Computed values

Formula, Symmetry, Method, Remark, ΔH_f [eV/atom]
CsLi3TaNb3S12, R-3, TM, doubtful: it includes the strain energy of another functional's geometry, -1.02
Cu2ZnGeSe3Te, Amm2, r²SCAN, -, -0.37
YAu4Sn, P4/mmm, GGA-PBEsol, -, -0.48
Ga2SiS, I-42d, r2SCAN+D3(BJ)-ATM, -, -0.36